Calculated properties

Within SevenNet-0 (machine-learned potential), YPdAu₄ (F4̄3m, cubic) is found to have a total energy with respect to the R3m structure of 64.93 meV per atom.
Within DFT-PBEsol, Cr2P (Pnma) is found to have a formation energy per atom of -0.4 eV per atom.
Within DFT-r2SCAN, LaY₅Sb₆ (C2/m, monoclinic) (strained +4.5% in shear between [100] and [010]) is found to have a density of states N(E) averaged over approximately EF ± 0.4 eV of 0.124 states/eV per atom, an energy relative to the unstrained structure of 7.473 meV per atom and a τ_shear of 1.729 GPa.
Within HISS, AgNi₂IO₆ (R3, rhombohedral) (+2% biaxial (0001) strain at constant perpendicular cell length) (remark: not the ground state) is found to have a net magnetization of 0.4 μ_B/atom.
Within DFT (LDA), Ti3Mo5 (P4/mmm) (remark: doubtful: it includes the strain energy of another functional's geometry) is found to have a formation energy per atom of -0.1 eV per atom.
Nb₂VN₃ (I4/mmm, tetragonal) was studied in LAK, where its net magnetization equals 0.3 μ_B/atom.
Cd₂HgS₂Te (I4̄m2, tetragonal) was studied in AK13, where its mean high-frequency relative permittivity equals 6.165 and its polarization-averaged long-wavelength refractive index equals 2.483.
Within DFT-r2SCAN, Zr₃TaC₄ (Pm3̄m, cubic) is found to have a VRH Poisson's ratio of 0.200, a longitudinal sound velocity vl (polycrystalline) of 7.851 km/s, a shear sound speed (polycrystalline) of 4.809 km/s and a Debye temperature from elastic wave velocities of 681.0 K.
Within DFT (LDA), AlSe (aluminum monoselenide) (Fm3̄m, cubic) (same cell size and shape as InSe) is found to have a density of states N(E) averaged over approximately EF ± 0.2 eV of 0.537 states/eV per atom and a ⟨vF⟩ of 7.512 10⁵ m/s.
Within DFT-r2SCAN, a sheet of SbTeCl is found to have an average in-plane Young's modulus of the sheet of 33.16 N/m.
zinc-blende beryllium sulfide (biaxial ε∥ = -1.5%, (111) plane) was studied in DFT-HSE06, where its unit-cell edge length a equals 4.812 Å, its mass per unit volume equals 2.449 g/cm³, its average nearest-neighbour interatomic distance equals 2.078 Å, its smallest first-neighbour distance of sulfur equals 2.078 Å, its largest S–ligand distance in the first coordination shell equals 2.100 Å and its ε⊥ (normal to the (111) plane) equals 0.567 %. In experiments on unstrained BeS (cubic, F-43m), the density is 2.36 g/cm³ (298 K). In experiments on unstrained BeS (zincblende, F-43m), a = 4.85 Å (298 K).
BaFeTeO₆ (P312, trigonal) was studied in WC, where its largest on-site spin moment equals 1.772 μB.
Within B3PW91, In₄PAsSb₂ (Amm2, orthorhombic) (pressurized to 1 GPa) (remark: doubtful: the run may have ended in a false, metastable or unconverged electronic or spin state) is found to have a calculated direct band gap of 0.299 eV.
bct tin (I4/mmm, tetragonal) was studied in AM05, where its C13 equals 52.11 GPa, its C33 equals 77.28 GPa, its C44 equals 15.35 GPa, its VRH Poisson's ratio equals 0.388, its longitudinal sound velocity vl (polycrystalline) equals 3.122 km/s and its shear sound speed (polycrystalline) equals 1.334 km/s. In the lab, Sn (I41/amd) shows a Poisson's ratio of 0.33 (293 K, annealed), a longitudinal speed of sound of 3320 m/s, or 3.32 km/s (298 K, rolled) and a transverse speed of sound of 1.67 km/s (293 K, isotropic solid).
In₃Ga₂P₄As (I4̄m2, tetragonal) (pressurized to 1.5 GPa) was studied in DFT-r2SCAN, where its electron effective mass m* equals 0.09 mₑ.
YPt₂Ge₂ (P4/nmm, tetragonal) was studied in WC, where its density of states N(E) averaged over approximately EF ± 0.2 eV equals 0.549 states/eV per atom.
Mg₂PtO₄ (Cmmm, orthorhombic) was studied in DFT-HSE06, where its mass per unit volume equals 6.619 g/cm³, its average nearest-neighbour interatomic distance equals 2.045 Å, its unit-cell edge length a equals 5.965 Å, its cell length b equals 8.521 Å, its lattice parameter c equals 3.037 Å and its average distance from the Pt site to its 6 nearest neighbors equals 2.010 Å.
Within DFT-HSE06, Mg₂HfZrRh₂Ga₂ (P4̄m2, tetragonal) is found to have a density of states N(E) averaged over approximately EF ± 0.2 eV of 0.390 states/eV per atom.
Within SevenNet-l3i5 (machine-learned potential), GeSc2HfO6 (P-6m2) is found to have a volume of 13 Å^3/atom.
Pd₂B (I4/mcm, tetragonal) was studied in DFT-r2SCAN, where its formation energy per atom equals -0.1 eV per atom.
Within DFT-r2SCAN, In2PbC (P63/mmc) is found to have a formation energy per atom of 0.6 eV per atom.
Within AM05, La₂CoSn (Pnma, orthorhombic) is found to have a net magnetization of 0.1 μ_B/atom.
Within HSE12, Cs3RbIr2Cl2Br10 (Pmm2) (at 4 GPa) is found to have a net magnetization of 0.1 μ_B/atom.
AuRuNiSi₃ (Pm, monoclinic) was studied in HISS, where its density of states N(E) averaged over approximately EF ± 0.4 eV equals 0.233 states/eV per atom.